When Ca3Cu6Ga2 [Im-3m] is calculated with r2SCAN, the reflectance at 450 nm is 48 %, the reflectance at 550 nm is 58 %, the reflectance at 633 nm is 61 % and the reflectance at 650 nm is 62 %.

When Pd5Au6Sn [Immm] is calculated with r2SCAN, the average interband dielectric loss factor ε″ over the 800–2500 nm band is 38.

We ran r2SCAN on Cu₄Pd₂Sr₃ [C2/m] and found that its (ρλ)_max (worst transport axis) is 28.9 ×10⁻¹⁶ Ω m².

When K3InNp2S6 [C2/m] is calculated with r2SCAN+rVV10, the 300 K effective density of valence-band states NV is 7.8e+19 cm^-3, the E(VB) − E(VB−1) in the spin channel of the valence-band maximum is 0.00 eV and the energy distance to the opposite-spin VBM is 2.14 eV.

When SrCa2Zn2Ga2 [R-3m] is calculated with r2SCAN, the unscreened free-electron (Drude) plasma energy is 2.94 eV, the lowest bare plasma energy over all polarisations is 2.30 eV, the energy of the lowest plasmon mode is 11.55 eV, the LSPR quality factor −ε′/ε″ (λ = 633 nm) is 0.31, the opaque-surface solar absorptance α_sol is 46 % and the luminous transmittance of a 10 nm thick film is 27 %.

When C8H14K2O12 [P21/c] is calculated with r2SCAN+rVV10, the electron effective mass for density of states calculations is 17 mₑ, the effective density of states in the conduction band at 300 K is 1.8e+21 cm^-3, the ΔE to next CB is 0.00 eV, the hole mass is 8.9 mₑ, the valence band DOS mass is 8.6 mₑ and the 300 K effective density of valence-band states NV is 6.3e+20 cm^-3.

We ran r2SCAN+U on Fe₂SrO₄ [P2₁/c] and found that its Pugh's ratio B/G is 2.55, its longitudinal wave speed cL is 5.37 km/s, its vt is 2.73 km/s, its mean acoustic wave velocity is 3.06 km/s, its Debye temperature θD is 374 K and its κL,min is 1.0 W/mK.

When LaRuSn3 [Pm-3n] is calculated with r2SCAN, the average Bader volume of La is 22.6 Å^3, the average Bader volume of Ru is 21.3 Å^3 and the average Bader volume of Sn is 24.8 Å^3.